formula, symmetry, system, method, remark, result
tetragonal WSi₂, No. 139, "C11b crystal, compressed along [110], cell otherwise free to relax", DFT-r2SCAN, past the first instability in r2SCAN, d(Si–Si) of the most stretched bond at a compressive strain of 16% 2.833 Å; d(Si–Si) of the most stretched bond at a compressive strain of 17.4% 2.901 Å; d(Si–Si) of the most stretched bond at a compressive strain of 18% 2.929 Å; d(Si–Si) of the most stretched bond at a compressive strain of 19% 2.985 Å; d(Si–Si) of the most stretched bond at a compressive strain of 20% 3.062 Å
slab of Ge(111) whose top-layer atoms are each capped with one H, -, "etch step (*Ge)3Ge(OH) + HF(g) → (*Ge)2GeF(OH) + *GeH (HF breaking the Ge-Ge back bond), periodic slab with a lateral area of 1.25 nm²", transition-state theory on r2SCAN+rVV10, this method missed its lab check on barriers, base-10 logarithm of the first-order rate constant in s⁻¹ for reaction of the adsorbed reactant at 25 °C -20.8; base-10 logarithm of the first-order rate constant in s⁻¹ for reaction of the adsorbed reactant at 250 °C -6.5; base-10 logarithm of the first-order rate constant in s⁻¹ for reaction of the adsorbed reactant at 600 °C 1.2
gaseous FeCpH⁺, -, "rearranged, cation of: (cyclopentadienyl)hydridoiron", ωB97M-V//ωB97X-D3(BJ), -, ground state multiplicity M 4
a-InGaZnO (In:Ga:Zn = 3:1:2), -, "O atom (bonded to 1 In and 2 Zn; 3.54 Å from the defect) at an O vacancy (charge +2; the missing O was bonded to 1 In, 1 Ga and 2 Zn; nearest metals Zn at 2.6 Å, Zn at 2.9 Å, Ga at 3.1 Å, In at 3.1 Å and In at 3.4 Å)", HSE06 on r2SCAN geometries, such values missed their lab check; a learned potential made the glass; includes a lasting rearrangement of the glass, ¹⁷O quadrupole coupling constant (C_Q) 3.74 MHz
N_O + H near the a-Al₂O₃/bixbyite-In₂O₃(001) interface, -, "in bixbyite In₂O₃, 2.5 Å from interface 1", DFT-HSE06, one site in one model; not checked against measurements, "detachment energy of hydrogen as a free atom, with the charge state staying at 0 4.27 eV; energy cost of removing the bound H as a free atom with EF at the conduction band edge of bixbyite-phase In₂O₃ 3.53 eV"
antipolar o-HfO₂ (Pbca) with 3.12% Ba cation substitution compensated by 1.56% vacancies on the O sublattice, -, "on a (111) polar-phase template at 0% epitaxial strain, in its own energetically favored orientation, one Hf₃₁BaO₆₃ quasirandom configuration", r2SCAN+rVV10, not checked against measurements, computed bandgap (counting any defect levels) 4.7 eV
HNMe2 adsorbed on bare Ir(111), -, "coverage 0.98 per nm², intact", vdW-DF2, the same calculation in r2SCAN+rVV10 missed its lab check, adsorption energy E_ads (negative = exothermic) -1.12 eV
gaseous TiF2(NH2)⁻, -, "singlet, anion of: amidodifluorotitanium", ωB97M-V//ωB97X-D3(BJ), a ground state's spin is unsure; spin-contaminated, electronic energy of the triplet state with respect to the singlet state 0.01 eV
gaseous Si(SiCl3)⁺, -, "rearranged, cation of: (trichlorosilyl)silicon", ωB97M-V//ωB97X-D3(BJ), -, ground state multiplicity M 1
amorphous Si₃N₄ surface with 4.3 NH₂ nm⁻² and 4.3 NH nm⁻², -, "reaction nPrCOOH → C4H7O2* + H* (by O-H scission, opening one of the surface's Si-N bonds; nPrCOOH = butanoic acid), lateral cell area: 1.16 nm²", ωB97M-V//r2SCAN+rVV10, r2SCAN+rVV10 missed its lab check on barriers; its edge-sharing tetrahedra may be unusually reactive; one patch of a glass that a learned potential made; the slab has a lower form, activation barrier relative to the adsorbed state 0.43 eV; TS energy relative to separated reactants -0.65 eV
"Si(100)-(2×1), with one H on each dimer atom versus amorphous SiO2 with 4.1 OH per nm²", -, "initial uptake of tricarbonyl(trimethylenemethane)ruthenium after the inhibitor butylphosphonic acid (100 Pa; a full layer wherever it stays), precursor at 10 Pa", transition-state theory on rev-vdW-DF2//r2SCAN+rVV10 (no better than guessing on published processes), "this method missed its lab check on sticking probabilities; first steps on ideal surfaces, not a film's selectivity; one patch of a glass that a learned potential made; the limits are for a further step that takes 1 s or no time; the reference surface relaxed to a lower form; the slab has a lower form; this approach missed its lab check on selectivity; uptake on H-terminated Si is rough; uptake on SiO2 may be too high", lower bound on log10 of the ratio of the uptake rate on H-terminated Si to that on SiO₂ at 350 °C 2.9; upper limit at 350 °C of log10(uptake rate on H-terminated Si / uptake rate on SiO₂) 4.0
YAG (Y3Al5O12), Ia-3d, S on O's site, DFT-HSE06, -, "r_min(S–O), charge state q = +6 1.51 Å; magnitude of the S displacement from its lattice site for defect charge +6 1.50 Å; r_min(S–O), charge state q = +4 1.59 Å; magnitude of the S displacement from its lattice site for defect charge +4 1.22 Å; r_min(S–O), charge state q = +2 1.67 Å; magnitude of the S displacement from its lattice site for defect charge +2 0.71 Å"
"I-transfer step from adsorbed WO₂I₂ to the W(110) surface, WO₂I₂* → WO₂I* + I*", -, -, r2SCAN+rVV10//rev-vdW-DF2, this method puts whole depositions too far uphill, reaction energy with each species adsorbed separately -0.05 eV
Gd-substituted m-phase ZrO₂ (P21/c) with a Gd cation fraction of 12.5% and a compensating O-vacancy fraction of 3.12%, -, "on a (001) polar-phase template at -2% epitaxial strain, in its own energetically favored orientation, one Zr₂₈Gd₄O₆₂ quasirandom configuration", DFT-PBEsol, not checked against measurements, shortest pseudocubic lattice parameter 4.997 Å; bpc (apc ≤ bpc ≤ cpc) 5.173 Å; largest of the three pseudocubic cell lengths 5.412 Å
alpha-GaN, -, "vacancy–hydrogen defect pair (V_Ga–Hᵢ), charge +1, spin 3/2, about Cs symmetry, nucleus: N with 4 Ga at 1.94 to 1.96 Å, 2.99 Å from the atom with the most spin, mean of 4 alike", PBEsol on HSE06 geometries, a state with opposed spins is lower; the ground state is unsure, isotropic part of the nitrogen-14 hyperfine tensor 1.15 MHz; b(¹⁴N) in A∥ = a + 2b 1.01 MHz; quadrupolar coupling constant CQ for nitrogen-14 0.22 MHz; Voronoi atomic spin population ρ 0.061 electrons
GeH₄ on Ru(0001)-(1×1)-H with H in fcc hollow sites, -, 0.99 intact molecules per nm², r2SCAN+rVV10, -, "d_min(Ge_ads···Ru_surf), nonbonded 4.32 Å; largest Δr(Ge–H) upon adsorption 0.003 Å"
subsurface O interstitial in Cu(100), -, "O in its lowest-energy position at 2.15–4.3 Å depth, 1.7 atoms nm⁻²", rev-vdW-DF2, -, maximum displacement of the host atoms 0.30 Å; host-lattice distortion energy E_dist 0.79 eV
"amorphous silicon nitride with 20 at.% incorporated H (SiN:H, simulated as Si₄₄N₆₂H₂₆)", -, "reaction Si-H + HF → Si-F + H2 of one molecule with one Si-H bond, at one 1.48 Å bond selected for a low transition-state energy, attacked Si coordinated by H (1.48 Å) and three N (1.69, 1.72 and 1.78 Å), leaving H by 1 Si", PBE0-D3(BJ) on r2SCAN+rVV10 geometries, the glass is a bond-switching model, computed zone-centre energy gap of the cell prior to the molecule's arrival 5.73 eV; computed zone-center band gap of the supercell with the intact molecule next to the reaction site 5.88 eV; computed HOMO–LUMO gap of the transition-state cell at Γ 5.82 eV; computed Γ–Γ gap of the periodic cell in the product configuration 5.78 eV
reaction 7/3 Al(CH3)3(g) + TiF4(g) → TiAl(s) + 4/3 AlF3(g) + 7/2 C2H6(g), -, -, RPBE//rev-vdW-DF2, "this method missed its lab check, putting depositions too far uphill", "electronic contribution to the reaction energy -1.82 eV; ΔrG at 200 °C, pi = 1 bar for every gas -1.68 eV; ΔrG at 300 °C, pi = 1 bar for every gas -1.70 eV; ΔrG at 400 °C, pi = 1 bar for every gas -1.71 eV"
amorphous form of Ga₂O₃, -, "O atom (neighbours Ga at 1.88 Å (which has 3 O), Ga at 1.97 Å (5 O), Ga at 2.03 Å (4 O); 2.02 Å from the defect) at an O vacancy holding one H (charge 0; as H on metal; the missing O was bonded to 3 Ga; nearest metals Ga at 1.8 Å, Ga at 1.8 Å, Ga at 1.9 Å, Ga at 3.1 Å and Ga at 3.7 Å)", LAK on r2SCAN geometries, a learned potential made the glass; this form is never the stable one in HSE06, s-orbital spin population in the atom's PAW sphere 0.006 electrons; p-orbital spin population in the atom's PAW sphere 0.044 electrons
diamond cubic Si, No. 227, "platinum–carbon defect pair (Pt_Si–Cᵢ), charge +1, spin 1/2, about Cs symmetry, nucleus: Si with 1 C at 1.84 Å, 3 Si at 2.33 to 2.44 Å and 1 Pt at 2.68 Å, 1.84 Å from the atom with the most spin", DFT-HSE06, -, Voronoi atomic spin population ρ 0.008 electrons; s-orbital spin population in the atom's PAW sphere -0.003 electrons; p-orbital spin population in the atom's PAW sphere -0.009 electrons; d-orbital spin population in the atom's PAW sphere 0.011 electrons
Sn at the Σ9 (114)[1-10] symmetric tilt grain boundary in bcc Mo, -, "substituting on the most open Mo site, one solute atom per 0.84 nm²", DFT-r2SCAN, this method missed its lab check, "dopant or impurity segregation energy, bulk Mo substitutional site as zero (negative if trapped) -1.23 eV"
reaction Ta(NH2)* → Ta* + NH2* on N-terminated ε-TaN(10-11), -, -, harmonic transition-state theory on RPBE//rev-vdW-DF2, -, "decadic logarithm of the forward rate coefficient in s⁻¹ at 200 °C 2.3; decadic logarithm of the forward rate coefficient in s⁻¹ at 300 °C 4.2; decadic logarithm of the forward rate coefficient in s⁻¹ at 400 °C 5.5; log10 of the reverse rate coefficient in s⁻¹ per surface site at 300 °C, for unit coverages of the reacting species 6.4"
HfZrO4, Pc, "Sc on Hf's site next to interstitial H, polar orthorhombic phase, Hf and Zr in alternate (001) planes, charge +1, C1 symmetry, local vibrational mode: the 3rd highest of 3, a bend or wag of H across its bond to O", DFT-r2SCAN, may lie within the host's longitudinal optical band, mode kinetic energy fraction on the defect H 0.83; squared amplitude of the normalised mass-weighted eigenvector on one O atom at a distance of 0.98 Å from the defect H 0.05
OH-terminated α-Al₂O₃(0001) with 15.3 bridging OH nm⁻², -, "band of the bend of CH bonded to two C and Hf (the 7th highest in wavenumber of 8 such; one mode per cell) at the reacting site after the step O-H* + Hf(MeCp)2Me(OMe) → O-Hf(MeCp)2(OMe)* + CH4, lateral cell size 1.4 nm²", r2SCAN+rVV10, not checked against measurements; the product may have lower forms, infrared intensity per cell for polarization perpendicular to the surface 11 km/mol
CHC(CH)N adsorbate on the silicon-terminated (111) face of CoSi₂ already covered by 16.1 additional silicon atoms per square nanometer, -, simulation cell of 1.12 nm² in the surface plane, RPBE//rev-vdW-DF2, the same calculation in rev-vdW-DF2 missed its lab check on clean surfaces, "formation energy relative to CH₄(g), NH₃(g) and H₂(g) 7.07 eV; adsorption energy penalty vs. the clean surface (positive = weaker binding) 1.35 eV"
"V_O filled by one H in amorphous In-Zn-O, In:Zn = 5:1", -, avg. over sites, HSE06 (relaxed in HSE06), a learned potential made the glass; not checked against measurements; only 10 of 21 sites gave a value; in r2SCAN it would probably ionise first at most sites, "minimum single-hop migration barrier of H among metal sites, q = +1 1.52 eV"
the third transition state in the aqueous oxidation of the Ge-Si bond of GeH(SiH3)2-SiH3 (a cluster model of SiGe) by HO2⁻, -, "3 further explicit waters, etchant at 1 mol/L, multistep oxidation; at this point: Ge-O forms and O-O breaks", ωB97M-V/SMD//B3LYP-D4, -, net atomic charge of the germanium centre from intrinsic atomic orbitals -0.49 e; leaving Si atom charge (IAO) 1.02 e; Wiberg bond index of the forming Ge–O bond 0.10
a-InGaZnO (In:Ga:Zn = 3:1:1), -, "O atom (bonded to 3 In at 2.03 to 2.11 Å), quenched structure 3, no defects", LAK on r2SCAN geometries, such values missed their lab check; a learned potential made the glass, ¹⁷O quadrupole coupling constant (C_Q) 4.58 MHz
wurtzite AlN, -, "interstitial zinc (Znᵢ) diffusion, path: the lowest for long-range travel within one plane, charge +2", DFT-PBEsol, a rival form or path lies close; not checked against measurements, "ΔP_min, lowest principal value of the transition-state elastic dipole tensor less the orientational average of the ground-state one (P > 0 for expansion) -0.1 eV; second-largest eigenvalue of the migration dipole tensor P_sad − ⟨Pgs⟩, ground state averaged over its orientations, positive sign for dilation 0.3 eV; max. principal value of the migration dipole tensor, transition state minus orientational average of the ground state (> 0 for expansion) 9.9 eV"
gaseous TeOF3, -, name: trifluorooxotellurium, PBE0-D3(BJ)//ωB97X-D3(BJ), not checked against measurements, ionization energy without geometry relaxation 12.38 eV; vertical electron affinity EA_v 3.53 eV; anion vertical detachment energy 5.27 eV
the 180° domain wall on (110) in tetragonal BaTiO3, -, at -3% biaxial strain across the polar axis, DFT-r2SCAN, the same calculation in r2SCAN+rVV10 missed its lab check, 2ξ (tanh wall profile) 3.0 Å